Computed values

The reaction O-H* + SiMe3Cl + NH3 → O-SiMe3* + NH3·HCl (first ligand exchange) on OH-terminated α-cristobalite SiO2(101), 4.9 single SiOH/nm² (1.63 nm² surface cell) was studied in ωB97M-V//r2SCAN+rVV10 with a CCSD(T) cluster correction (remark: r2SCAN+rVV10 missed its lab check on barriers; a higher saddle may lie on the way; the saddle covers only a later part of the step; the saddle covers only part of the step), where its reverse barrier (from the adsorbed products) equals 1.22 eV.
Within r2SCAN+rVV10, a Ge dangling bond (backed by two Ge and one Si) near the interface of SiO2 on relaxed Si0.25Ge0.75(001) (0.5 Å into the Si0.25Ge0.75 from interface 2, total charge 0, reaction: Ge• + HCl → Ge-Cl + H) (remark: one path at one site in one model; the released atom ends up bonded, not free; more than one step, with one saddle converged; not checked against measurements) is found to have a reverse barrier of 0.98 eV.